First-principles data

compound; space group; case; theory; ionization potential [eV]
ScInF4 (010); Cmcm, #63; -; DFT-r2SCAN; 5.2
Ba4Al5SiAsO12 (100); I-4, #82; -; DFT-r2SCAN; 2.8
orthorhombic PdSe2; Pbca; (001) surface; r2SCAN+rVV10; 5.0
Li2MgO2 (102); P42/nmc, #137; -; DFT-r2SCAN; 4.4
K2PdAs2S5 (110); Cmcm, #63; -; DFT-r2SCAN; 4.2
β-magnesium molybdate (110); -; -; DFT-r2SCAN; 7.2